SbTe₂ (P3̄m1)
functional: HSE06, intrinsic part, bands filled at 300 K
σSH (HSE06): 181 ħ/e S/cm
HSE06 spin Hall conductivity with spin polarization parallel to the spin current: 63 ħ/e S/cm

In₂BiTe (R3̄m)
functional: HSE06, intrinsic part, bands filled at 300 K
σSH (HSE06): 311 ħ/e S/cm
HSE06 spin Hall conductivity with spin polarization parallel to the spin current: 78 ħ/e S/cm

PdTe₅ (P3̄m1)
functional: HSE06, intrinsic part, bands filled at 300 K
σSH (HSE06): 279 ħ/e S/cm
HSE06 spin Hall conductivity with spin polarization parallel to the spin current: 184 ħ/e S/cm

ZnIn2SnAs4 (I-42m)
functional: HSE06, intrinsic part, bands filled at 300 K
σSH (HSE06): -2 ħ/e S/cm
HSE06 spin Hall conductivity with spin polarization parallel to the spin current: 1 ħ/e S/cm

IrPdB (Fdd2)
functional: HSE06, intrinsic part, bands filled at 300 K
σSH (HSE06): 266 ħ/e S/cm
HSE06 spin Hall conductivity with spin polarization parallel to the spin current: 212 ħ/e S/cm

Nb₂Pd (I4/mmm)
functional: HSE06, intrinsic part, bands filled at 300 K
σSH (HSE06): -257 ħ/e S/cm
HSE06 spin Hall conductivity with spin polarization parallel to the spin current: 206 ħ/e S/cm

ScTeSe (Cmcm)
functional: HSE06, intrinsic part, bands filled at 300 K
σSH (HSE06): 16 ħ/e S/cm
HSE06 spin Hall conductivity with spin polarization parallel to the spin current: 20 ħ/e S/cm

Y₆Ir₅ (Immm)
functional: HSE06, intrinsic part, bands filled at 300 K
σSH (HSE06): 241 ħ/e S/cm
HSE06 spin Hall conductivity with spin polarization parallel to the spin current: 230 ħ/e S/cm